Computed values

| compound | space group | system | theory | remark | result |
|---|---|---|---|---|---|
| the aqueous oxidation of the Si-H bond of Si(SiH3)3-H (a cluster model of silicon) by HO2⁻ | - | 4 further explicit waters, etchant at 1 mol/L, an alternative to the lowest path found, one-step oxidation | LC-ωPBE-D3(BJ)/SMD//B3LYP-D4 | this method missed its lab check | activation free energy at 25 °C (largest rise from the reactants or any earlier minimum) 124.5 kJ/mol |
| amorphous indium gallium zinc oxide with an atomic ratio of In:Ga:Zn = 2:1:1 | - | interstitial H (charge 0; as H on metal; nearest metals Ga at 1.9 Å, Zn at 2.6 Å, Ga at 2.7 Å, Ga at 2.8 Å and In at 2.9 Å) | HSE06 | not checked against measurements; a learned potential made the glass | ½[ε(q+1/q) − ε(q/q−1)], positive if this form is never stable, counting only the hydride at -1 2.09 eV |
| rutile (TiO2) | - | complex of Al replacing Ti and an interstitial H atom, q = +1, S = 1/2, approximately C1 symmetry | r2SCAN on HSE06 geometries | - | N↑ − N↓ summed over all Al atoms -0.01 electrons; N↑ − N↓ summed over all H atoms 0.00 electrons; N↑ − N↓ summed over all O atoms 1.07 electrons; N↑ − N↓ summed over all Ti atoms -0.06 electrons |
| amorphous indium gallium zinc oxide with an atomic ratio of In:Ga:Zn = 3:2:1 | - | O atom (neighbours Ga at 1.87 Å (which has 4 O), Ga at 1.93 Å (4 O), In at 2.13 Å (6 O); 1.46 Å from the defect) at an O vacancy (charge +2; the missing O was bonded to 1 In and 2 Ga; nearest metals Ga at 1.7 Å, In at 2.4 Å, Ga at 2.9 Å, Ga at 3.0 Å and In at 3.4 Å) | LAK with a full core hole on r2SCAN geometries | such values missed their lab check; a learned potential made the glass; includes a lasting rearrangement of the glass | shift in the O K-edge absorption threshold with respect to the same atom without the defect -0.09 eV; O K-edge XAS centroid shift vs. the same atom in the defect-free structure -0.36 eV |
| the first transition state in the aqueous cleavage of the Si-C bond of SiH-CH2 at a corner of the cage Si4(CH2)6, whose other corners bear H (a cluster model of SiC) by OH⁻ | - | 3 further explicit waters, etchant at 1 mol/L, direct path with no adduct; at this point: Si-O forms and Si-C breaks | ωB97M-V/SMD//B3LYP-D4 | - | Wiberg index of the scissile Si–C bond to the leaving group 0.18; central Si atomic charge (IAO) 1.34 e; IAO atomic charge on the departing C atom -1.20 e; Si-O Wiberg bond order (forming bond) 0.60 |
| quartz (SiO2) | P3221 | complex of Hf replacing Si and Hf replacing Si, charge -1, spin 1/2, about C1 symmetry, nucleus: O with 1 Si at 1.58 Å and 1 Hf at 1.95 Å, 3.7 Å from the atom with the most spin | HSE06 | - | ¹⁷O A-tensor eigenvalue of smallest magnitude -24.5 MHz; intermediate-magnitude principal value of the ¹⁷O hyperfine tensor -25.7 MHz; ¹⁷O A-tensor eigenvalue of largest magnitude -34.3 MHz; core-polarization contribution to the ¹⁷O isotropic hyperfine coupling constant 1.63 MHz |
| hexagonal La2O3 | P-3m1 | C on O's site, net spin 1 μB at charge +5 and 0 μB at charge +4, in a metastable form at charge +4 | DD-r2SCAN | one charge is never the lowest (negative U); an unsure charge correction; the host also self-traps holes; from an extrapolated curve; such barriers missed their lab check, and real ones can be far lower | classical hole-capture energy barrier from the crossing of the configuration-coordinate curves, initial charge +4 0.26 eV |
| bare Si(001)-2×1 | - | band of the Ge-B stretch of BH2 bonded to two Ge (the lower in wavenumber of 2 such; one mode per cell) at the reacting site after the step BH3(g) → BH2* + H* (at the two atoms of one dimer (bare Ge and bare Ge)), simulation cell of 2.4 nm² | PBEsol | the product may have lower forms | mean length of the bonds involved in the stretch 2.170 Å |
| clean Ru(0001) | - | band of the C-H stretch of CH3 bonded to Ru and Si (the higher in wavenumber of 2 such; 2 modes per cell) at the reacting site before the step SiMe3* → SiMe2* + Me* (earlier: SiMe3(NMe2) dissociates at its bond to NMe2), simulation cell of 1.0 nm² | rev-vdW-DF2 | not checked against measurements | infrared intensity per cell for polarization perpendicular to the surface 9.6 km/mol |
| ferroelectric Pca2_1 Hf0.5Zr0.5O2(001) film sandwiched between Ni(111) electrodes under short-circuit conditions | - | 8 cation monolayers, chemically ordered, fcc Ni epitaxially strained to the ferroelectric, atomically sharp interfaces, monodomain, P referenced to the Fm-3m fluorite phase, layers counted along P | r2SCAN+rVV10 | not checked against measurements | LDOS at E_F (cation plane 7) 0.0039 per eV per cation; LDOS at E_F (cation plane 8) 0.067 per eV per cation |
| ZnO | - | complex of N replacing O and Na replacing Zn, charge +4, C1 symmetry, local vibrational mode: the highest of 5 found about its light atoms, mainly a stretch of O-N | HSE06 at r2SCAN's lattice | its lab check passed, but had no case like this; further local modes may be missing | harmonic frequency 1474 cm^-1 |
| bare InP(110) | - | reaction H2 → H* + H* (dissociative adsorption), 1.47 nm² cell | RPBE//r2SCAN+rVV10 | r2SCAN+rVV10 missed its lab check on barriers | barrier height referenced to the adsorbed state 1.52 eV; transition state energy with respect to the isolated reactants 1.57 eV; activation energy of the reverse reaction 1.09 eV; overall energy barrier (largest rise from any state to a later one) 1.57 eV |
| gas-phase dissociative ionization e⁻ + CoCp(CO)(OH2) → Co(CO)(OH2)⁺ + Cp + 2 e⁻ | - | - | ωB97M-V//ωB97X-D3(BJ) | not checked against measurements; a ground state's spin is unsure | thermochemical threshold at 0 K 8.94 eV |
| amorphous Si2N2O surface bearing 1.7 NH2 groups, 3.4 OH groups and 3.4 NH groups per square nanometer | - | etch step (*NH)(*O)Si(OH)2 + H2O(g) + H2O(g) → (*NH)Si(OH)3 + *OH + H2O(g) (H2O breaking the Si-O back bond, with a second H2O as the proton's relay; once the site has reacted with 1 H2O), four-coordinate Si site, Si-O = 1.62/1.63/1.66 Å and Si-N = 1.71 Å in the initial state, 1.66 Å bond dissociates, 1.18 nm² periodic cell | r2SCAN+rVV10 | one patch of a glass that a learned potential made; one site of one small amorphous model; the surface is metastable, as it has a lower form | slab valence band maximum (VBM) including surface states, relative to vacuum, before reaction -5.32 eV; LUMO level of the slab before the etch step (E_vac = 0) -0.93 eV |
| clean α-Al2O3(0001) surface | - | ordered monolayer of the phosphonic acid C6H2F5O3P (R-PO(OH)2 → RPO3H* + H*, R = pentafluorophenyl, H* on a surface anion), coverage 2.56 molecules nm⁻², 1 per surface cell | rev-vdW-DF2 | this kind of calculation missed its lab check; such tilts were far too large; protons moved, so the layer isn't quite the equation's product; includes a rearrangement of the surface | chain tilt θ_t away from the perpendicular to the surface 9 degrees |
| amorphous In-Ga mixed oxide with a molar In-to-Ga ratio of 1:2 | - | Ga atom (bonded to 5 O; to 4 O without the defect; 3.19 Å from the defect) at an O vacancy holding two H (charge +2; as one H on metal and a hydroxyl; the missing O was bonded to 3 Ga; nearest metals Ga at 1.8 Å, Ga at 2.3 Å, Ga at 2.7 Å, Ga at 3.0 Å and Ga at 3.0 Å) | LAK on r2SCAN geometries | such values missed their lab check; a learned potential made the glass | gallium-71 quadrupolar coupling C_Q 18.8 MHz |
| interstitial O atom in the vicinity of the a-HfO2/a-InGaZnO4 interface | - | a-InGaZnO4, 1.1 Å from interface 1, neighbours 1 Hf + 1 O + 1 Zn at q = +2, 2 In + 1 Zn at q = -2 | HSE06 | one site in one model; includes a wider rearrangement of the stack; the defect moves or rebonds away from this site; not converged with the cell's size; this method missed its lab check | +2/-1 trap level above the valence band edge of amorphous InGaZnO4 1.25 eV; energy from the +2/-1 transition level up to the amorphous InGaZnO4 CBM 1.38 eV; +2/-1 trap level above the valence band edge of amorphous HfO2 0.99 eV; energy from the +2/-1 transition level up to the amorphous HfO2 CBM 4.57 eV |
| clean m-HfO2(001) | - | surface Hf atom (bonded to 6 O; 0.8 Å below the adsorbate-free surface's top heavy atom) beside intact adsorbed BF3, adsorbate coverage of 0.95 per nm² | PBEsol ΔSCF on r2SCAN+rVV10 geometries | its lab check passed, but had no case like this; the surface is metastable, as it has a lower form; partly dissociated, with a bond stretched by over 18%; at best metastable, as a reacted form is lower; a bond of the surface opens; less sure for a transition metal in a compound | Hf 4f7/2 BE shift from the substrate signal 0.09 eV |
| Cs adatom on free-standing 1H-WSe2 monolayer with a WSe_3 vacancy cut from the upper face, one W removed with three of its Se neighbours | - | - | HSE06+rVV10 on r2SCAN+rVV10 geometries | not checked against measurements; the saddle is unconfirmed | top-to-bottom penetration barrier (E_b) from the as-landed adsorbed state 3.99 eV; energy barrier for penetration through the sheet from below, measured from the landing site 3.95 eV |
| the gas-phase dissociative ionization e⁻ + Ti(GeH3)Cl3 → TiCl3⁺ + GeH3 + 2 e⁻ | - | - | CCSD(T)//ωB97X-D3(BJ) | not checked against measurements; some of this molecule's thresholds have a large triples correction | thermochemical threshold at 0 K 10.64 eV |
| GaN | - | complex of Mn replacing Ga and P replacing N, charge 0, C3v symmetry, local vibrational mode: the highest of 2, mainly a stretch of Mn-P, in a phonon gap | HSE06 at r2SCAN's lattice | its lab check passed, but had no case like this | harmonic frequency 454 cm^-1 |
| clean Pd(111) | - | ordered monolayer of the carboxylic acid C5H10O2 (R-COOH → RCOO* + ½ H2, R = butyl), coverage 4.36 molecules nm⁻², 2 per surface cell | rev-vdW-DF2 | this kind of calculation missed its lab check; r2SCAN+rVV10's magnetism here may be an artefact; such changes were mostly too negative | work function shift ΔΦ on coating -1.25 eV |
| amorphous In-Ga oxide (In:Ga = 2:1) | - | O atom (bonded to 4 In; 3.80 Å from the defect) at an O vacancy (charge +2; the missing O was bonded to 2 In and 2 Ga; nearest metals Ga at 2.3 Å, Ga at 2.3 Å, In at 2.4 Å, In at 2.4 Å and In at 3.6 Å) | LAK on r2SCAN geometries | such values missed their lab check; a learned potential made the glass; the sign means little, as η is near 1 | C_Q(¹⁷O) 1.81 MHz |
| 2H-MoS2 | - | complex of C replacing S and W replacing Mo, 2H polytype, at the measured lattice, charge 0, Cs symmetry, local vibrational mode: the 3rd highest of 3 | HSE06 | - | harmonic frequency 607 cm^-1 |
| ZnSe (F-43m) with Sb on 6.25% of the Se sites (1.4×10²¹ cm⁻³) | - | periodic array of neutral dopants, at the undoped r2SCAN lattice, no spin-orbit coupling | TASK on r2SCAN geometries | not checked against measurements; its carriers are neither clearly free nor bound | net magnetisation per impurity atom 0.51 μ_B; local magnetic moment of Sb 0.16 μ_B; magnetic moment on the neighbours of Sb 0.05 μ_B |
| reaction Al(C2H5)(Cp)* → Al(Cp)* + C2H5* on Al/Co-terminated CoAl(110) | - | - | harmonic transition-state theory on rev-vdW-DF2 | this method missed its lab check on barriers; an adsorbate's ring lies on the surface, and has nearly left its metal | log10 k_f(200 °C) in s⁻¹ 1.1; log10 k_f(300 °C) in s⁻¹ 2.9; log10 k_f(400 °C) in s⁻¹ 4.2 |
| amorphous InGaZnO4 of low density (5.53 g/cm³) | - | O atom (of a hydroxyl; neighbours Ga at 1.90 Å (which has 5 O), Zn at 2.10 Å (4 O), Zn at 2.13 Å (4 O); H at 0.993 Å; 0.99 Å from the defect) at interstitial H (charge +1; as a hydroxyl; nearest metals Ga at 2.3 Å, Zn at 2.4 Å, Zn at 2.5 Å, Zn at 2.5 Å and Ga at 2.9 Å) | LAK with a full core hole on r2SCAN geometries | such values missed their lab check; a learned potential made the glass | shift in the O K-edge absorption threshold with respect to the same atom without the defect 2.13 eV; O K-edge XAS centroid shift vs. the same atom in the defect-free structure 0.92 eV |
| amorphous In-Ga oxide (In:Ga = 3:1) | - | 13 non-hydroxyl O atoms (those within 4 Å of the defect) at interstitial H (charge +1; as a hydroxyl; nearest metals Ga at 2.5 Å, In at 2.5 Å, In at 2.6 Å, In at 2.6 Å and In at 3.1 Å) | r²SCAN | not checked against measurements; a learned potential made the glass; without the cell's charged background, about 0.2 eV higher per unit of positive charge | mean initial-state chemical shift in O 1s binding energy with respect to the same sites in the defect-free host 0.00 eV |
| bare Ti-terminated TiN(111) | - | etch step HBr(g) → Br (on 3 Ti) + H (on 3 Ti) (HBr breaking its H-Br bond), cell area 0.93 nm² | rev-vdW-DF2//r2SCAN+rVV10 | not checked against measurements; its electronic state is in doubt; r2SCAN+rVV10's magnetism here may be an artefact | E(product) − E(separated reactants) -3.93 eV |
| adsorbed CF3C(O)CC(CF)O → adsorbed CC(O)CC(CF3)O + adsorbed F on θ-CuAl2(101) with Al/Cu termination | - | - | r2SCAN+rVV10//rev-vdW-DF2 | the same calculation in rev-vdW-DF2 missed its lab check | barrier height from the adsorbed reactant to the transition state 0.23 eV |
| elementary step SiH3CH3* → CH3* + SiH3* over the Si termination of NbSi2(10-12) in the presence of preadsorbed iodine (5.2 atoms/nm²) | - | A = 1.53 nm² | harmonic transition-state theory on r2SCAN+rVV10//rev-vdW-DF2 | the same calculation in rev-vdW-DF2 missed its lab check on clean surfaces' barriers; the layer rearranges into a higher form than its reference, and a lower one may exist; an adsorbed state may be short-lived; the surface itself rearranges; a lower path, on which other bonds change too, may exist | log10 of the reverse rate constant in s⁻¹ at 300 °C, per site at unit coverages -10.2 |
| dissociation of adsorbed SiH2Cl2 into adsorbed SiH2Cl and adsorbed Cl on the Si-terminated (111) surface of NiSi2 precovered with 8.7 Cl per nm² | - | A = 1.15 nm² | harmonic transition-state theory on rev-vdW-DF2 | this method missed its lab check on clean surfaces' barriers; the barrier may be too high, as the path starts above the reactants' lowest state; the surface itself rearranges; the layer rearranges into a higher form than its reference, and a lower one may exist | base-10 logarithm of the reaction probability per incident gas molecule at 300 °C, if not blocked by the layer -29.3 |